According to transition-state theory with Eckart tunneling on ωB97M-V//ωB97X-D3(BJ), the gas-phase ligand exchange MoHCp(CO)3 + SiH3N(CH3)2 → Mo(N(CH3)2)Cp(CO)3 + SiH4 (remark: not checked against measurements; part of the path wasn't followed, so the barrier may be higher) has a log10 of the reaction probability per collision (100 °C, high-pressure limit) of -41.7, a log10 of the reaction probability per collision (200 °C, high-pressure limit) of -34.4, a log10 of the reaction probability per collision (300 °C, high-pressure limit) of -29.6 and a log10 of the reaction probability per collision (400 °C, high-pressure limit) of -26.2.

According to transition-state theory with Eckart tunneling on ωB97M-V//ωB97X-D3(BJ), the gas-phase ligand exchange Ru(acac)3 + BH3 → RuH(acac)2 + BH2OC(CH3)(CHC(CH3)(O)) (acac: acetylacetonate) (remark: not checked against measurements; overstated, as the saddle lies below the reactants) has a log10 of the reaction probability per collision (100 °C, high-pressure limit) of -3.2, a log10 of the reaction probability per collision (200 °C, high-pressure limit) of -3.7, a log10 of the reaction probability per collision (300 °C, high-pressure limit) of -4.0 and a log10 of the reaction probability per collision (400 °C, high-pressure limit) of -4.2.

According to transition-state theory with Eckart tunneling on ωB97M-V//ωB97X-D3(BJ), the protolytic elimination of HCl from GeCl4 + CH3C(O)OH to form GeCl3OC(CH3)(O) in the gas phase (remark: this method missed its lab check on rates) has a log10 of the reaction probability per collision (100 °C, high-pressure limit) of -13.8, a log10 of the reaction probability per collision (200 °C, high-pressure limit) of -12.0, a log10 of the reaction probability per collision (300 °C, high-pressure limit) of -10.9 and a log10 of the reaction probability per collision (400 °C, high-pressure limit) of -10.0.

At the transition-state theory with Eckart tunneling on ωB97M-V//ωB97X-D3(BJ) level, the protolytic elimination of CH4 from AlH(CH3)I + HI to form AlHI2 in the gas phase (remark: this method missed its lab check on rates) shows a log10 of the reaction probability per collision (100 °C, high-pressure limit) of -7.3, a log10 of the reaction probability per collision (200 °C, high-pressure limit) of -6.7, a log10 of the reaction probability per collision (300 °C, high-pressure limit) of -6.2 and a log10 of the reaction probability per collision (400 °C, high-pressure limit) of -5.8.

According to transition-state theory with Eckart tunneling on ωB97M-V//ωB97X-D3(BJ), the gas-phase protolysis SiF4 + CH3CH2OH → SiF3OCH2CH3 + HF (remark: this method missed its lab check on rates) has a log10 of the reaction probability per collision (100 °C, high-pressure limit) of -14.7, a log10 of the reaction probability per collision (200 °C, high-pressure limit) of -12.7, a log10 of the reaction probability per collision (300 °C, high-pressure limit) of -11.4 and a log10 of the reaction probability per collision (400 °C, high-pressure limit) of -10.4.

According to transition-state theory with Eckart tunneling on ωB97M-V//ωB97X-D3(BJ), the gas-phase ligand-exchange reaction Si(CH3)4 + GeH4 → SiH(CH3)3 + GeH3CH3 (remark: not checked against measurements) has a log10 of the reaction probability per collision (100 °C, high-pressure limit) of -51.3, a log10 of the reaction probability per collision (200 °C, high-pressure limit) of -41.2, a log10 of the reaction probability per collision (300 °C, high-pressure limit) of -34.6 and a log10 of the reaction probability per collision (400 °C, high-pressure limit) of -30.0.

At the transition-state theory with Eckart tunneling on ωB97M-V//ωB97X-D3(BJ) level, the protolytic elimination of CH4 from W(CH3)5F + HF to form W(CH3)4F2 in the gas phase (remark: this method missed its lab check on rates) shows a log10 of the reaction probability per collision (100 °C, high-pressure limit) of -7.8, a log10 of the reaction probability per collision (200 °C, high-pressure limit) of -7.3, a log10 of the reaction probability per collision (300 °C, high-pressure limit) of -6.9 and a log10 of the reaction probability per collision (400 °C, high-pressure limit) of -6.6.

At the transition-state theory with Eckart tunneling on ωB97M-V//ωB97X-D3(BJ) level, the gas-phase reaction MoH2Cp2 + Si(NH2)4 → MoH2(NH2)Cp + Si(NH2)3(cyclo[CHCHCHCHCH]) (second reactant: a molecular model of an amino group; surface modeled: silicon nitride) (remark: not checked against measurements; another of the model's groups binds in the highest saddle, which may lie too low; a lower saddle may exist) shows a log10 of the reaction probability per collision (100 °C, high-pressure limit) of -40.7, a log10 of the reaction probability per collision (200 °C, high-pressure limit) of -33.5, a log10 of the reaction probability per collision (300 °C, high-pressure limit) of -28.8 and a log10 of the reaction probability per collision (400 °C, high-pressure limit) of -25.4.

At the transition-state theory with Eckart tunneling on ωB97M-V//ωB97X-D3(BJ) level, the protolytic elimination of HF from AlF3 + HBr to form AlBrF2 in the gas phase (remark: this method missed its lab check on rates; overstated, as the saddle lies below the reactants) shows a log10 of the reaction probability per collision (100 °C, high-pressure limit) of -3.0, a log10 of the reaction probability per collision (200 °C, high-pressure limit) of -2.3, a log10 of the reaction probability per collision (300 °C, high-pressure limit) of -2.1 and a log10 of the reaction probability per collision (400 °C, high-pressure limit) of -2.2.

According to transition-state theory with Eckart tunneling on ωB97M-V//ωB97X-D3(BJ), the gas-phase protolysis Ga(C2H5)3 + HBr → Ga(C2H5)2Br + C2H6 (remark: this method missed its lab check on rates) has a log10 of the reaction probability per collision (100 °C, high-pressure limit) of -5.3, a log10 of the reaction probability per collision (200 °C, high-pressure limit) of -5.0, a log10 of the reaction probability per collision (300 °C, high-pressure limit) of -4.8 and a log10 of the reaction probability per collision (400 °C, high-pressure limit) of -4.7.

According to transition-state theory with Eckart tunneling on ωB97M-V//ωB97X-D3(BJ), the gas-phase ligand-exchange reaction TaBr5 + SiH(CH3)3 → TaHBr4 + SiBr(CH3)3 (remark: not checked against measurements) has a log10 of the reaction probability per collision (100 °C, high-pressure limit) of -11.3, a log10 of the reaction probability per collision (200 °C, high-pressure limit) of -10.1, a log10 of the reaction probability per collision (300 °C, high-pressure limit) of -9.3 and a log10 of the reaction probability per collision (400 °C, high-pressure limit) of -8.8.

At the transition-state theory with Eckart tunneling on ωB97M-V//ωB97X-D3(BJ) level, the protolytic cleavage of a ligand from Al(CH3)2Cl by HN(CH3)2 yielding Al(N(CH3)2)(CH3)Cl and CH4 in the gas phase (remark: this method missed its lab check on rates) shows a log10 of the reaction probability per collision (100 °C, high-pressure limit) of -7.0, a log10 of the reaction probability per collision (200 °C, high-pressure limit) of -6.7, a log10 of the reaction probability per collision (300 °C, high-pressure limit) of -6.5 and a log10 of the reaction probability per collision (400 °C, high-pressure limit) of -6.3.

According to transition-state theory with Eckart tunneling on ωB97M-V//ωB97X-D3(BJ), Pt(CH3)2(cod)(g) + GeH4(g) → PtH(CH3)(cod)(g) + GeH3CH3(g) (cod: 1,5-cyclooctadiene) (remark: not checked against measurements) has a log10 of the reaction probability per collision (100 °C, high-pressure limit) of -21.8, a log10 of the reaction probability per collision (200 °C, high-pressure limit) of -18.2, a log10 of the reaction probability per collision (300 °C, high-pressure limit) of -15.9 and a log10 of the reaction probability per collision (400 °C, high-pressure limit) of -14.3.

According to transition-state theory with Eckart tunneling on ωB97M-V//ωB97X-D3(BJ), the gas-phase ligand-exchange reaction AlH(CH3)2 + BBr3 → AlH(CH3)Br + BBr2CH3 (remark: not checked against measurements; overstated, as the saddle lies below the reactants) has a log10 of the reaction probability per collision (100 °C, high-pressure limit) of -6.7, a log10 of the reaction probability per collision (200 °C, high-pressure limit) of -6.5, a log10 of the reaction probability per collision (300 °C, high-pressure limit) of -6.3 and a log10 of the reaction probability per collision (400 °C, high-pressure limit) of -6.1.

At the transition-state theory with Eckart tunneling on ωB97M-V//ωB97X-D3(BJ) level, the gas-phase reaction between WOF4 and SiCl3 yielding WOF3 and SiCl3F by abstraction (remark: not checked against measurements; strong spin-orbit coupling is left out) shows a log10 of the reaction probability per collision (100 °C, high-pressure limit) of -8.7, a log10 of the reaction probability per collision (200 °C, high-pressure limit) of -8.0, a log10 of the reaction probability per collision (300 °C, high-pressure limit) of -7.6 and a log10 of the reaction probability per collision (400 °C, high-pressure limit) of -7.2.